Simulation summary

[HSE06 (partly with r2SCAN force constants) + T-matrix] 3C-SiC, substitutional Au on the Si site, uncharged, 3 unpaired e⁻ (remark: not checked against measurements; leaves out scattering by the defect's spin or reorientation; from a small supercell, whose images affect the defect strongly): resonant phonon-scattering frequency = 3.0 THz
[HSE06] β-Ga2O3 [C2/m], interstitial Ga, net spin 0 μB at charge +3 and 1 μB at charge +2 (remark: one charge is never the lowest (negative U); such values missed their lab check): relaxation energy (charge +3, from the geometry of charge +2) = 1.58 eV, Huang Rhys factor (charge +3, from the geometry of charge +2) = 41, effective phonon energy (charge +3, along the +3/+2 configuration coordinate) = 34 meV, effective phonon energy (charge +2, along the +3/+2 configuration coordinate) = 34 meV
[r2SCAN+rVV10] α-cristobalite SiO2(101) with a single-silanol density of 4.9 nm⁻², loss peak (mostly the O-H stretch of OH bonded to Si) in the infrared difference spectrum (after less before, reacting groups only, field normal to the surface, 20 cm-1 line width) of the step Mo(CO)6 → Mo(CO)5* + CO, A_cell = 1.6 nm² (remark: not checked against measurements; the product may have lower forms): infrared intensity lost (per cell, as that of one line of the same height) = 9.1 km/mol
[rev-vdW-DF2//r2SCAN+rVV10] bare Ru(0001) surface, reaction HfCp(NMe2)3 → C11H22HfN3* + H* (by C-H scission; HfCp(NMe2)3 = (cyclopentadienyl)tris(dimethylamido)hafnium) at a full inhibitor layer of butylamine (bound by BuNH2 → C4H10N* + ½ H2; 2.5 per nm²), less one molecule per cell,, slab cell with a surface area of 1.57 nm² (remark: not checked against measurements): reaction energy (from the separated reactants to the adsorbed products) = -1.59 eV